{"compound": "FeAg2CuO4", "space_group": "P2/m", "system": "+4.5% shear strain between [010] and [001]", "method": "r2SCAN", "density of states within about 0.2 eV of the Fermi energy [states/eV per atom]": 0.190, "spin polarization near the Fermi level [%]": -22.00, "maximum local spin moment [Bohr magnetons]": 1.743}
{"compound": "Zn4CdS4Te", "space_group": "I4/m", "method": "r2SCAN", "cell volume per atom [Å³/atom]": 18.7}
{"compound": "Ag2Sb2MnSe6", "space_group": "C2/m", "method": "MS0", "remark": "doubtful: it includes the strain energy of another functional's geometry", "ΔH_f [eV atom⁻¹]": -0.24}
{"compound": "Hf4Se5S3", "space_group": "Pm", "system": "Pm order with 46% unlike pairs", "method": "PET-OMAD-S+D3(BJ) (machine-learned potential)", "ΔH_f [eV atom⁻¹]": -1.45}